Task: estimate the r2SCAN+rVV10 result for 1T-HfSe2 (P-3m1).
Answer: formation energy of a surface Se vacancy 4.06 eV